1. Mn3InC in Pm-3m, no spin: DFT-r2SCAN density of states within about 0.4 eV of the Fermi level 1.509 states/eV per atom
2. RuNb4VN6 in P3m1: DFT-r2SCAN density of states within about 0.4 eV of the Fermi level 0.522 states/eV per atom
3. TiTa3Co8 in P-4m2: DFT-PBEsol density of states within about 0.4 eV of the Fermi level 1.395 states/eV per atom, spin polarisation near the Fermi level -11.05 %, largest spin moment on one atom 0.342 μB
4. HfWO4 in Pc, uniaxial strain ε = +1% along [001]: DFT-PBE density of states within about 0.4 eV of the Fermi level 0.358 states/eV per atom, energy relative to the unstrained cell 0.826 meV/atom, uniaxial stress, positive in tension 2.334 GPa
5. Hf3Ni2Si3 in Cmcm, -1% biaxial strain in the (001) plane: DFT-PBE density of states within about 0.4 eV of the Fermi level 0.495 states/eV per atom, energy relative to the unstrained cell 3.551 meV/atom, mean in-plane stress, positive in tension -3.465 GPa
6. NbZrSi2O8 in I-4m2: RPBE density of states within about 0.4 eV of the Fermi level 0.233 states/eV per atom
7. LaYRh6Sn4 in P6/mmm: DFT-PBE (remark: doubtful) density of states within about 0.4 eV of the Fermi level 0.382 states/eV per atom
8. Nb3AsP2 in Cm, ordered Cm structure with 42% unlike-atom pairs: DFT-PBEsol density of states within about 0.4 eV of the Fermi level 0.271 states/eV per atom, energy relative to the Cm order with 50% unlike pairs 0.099 meV/atom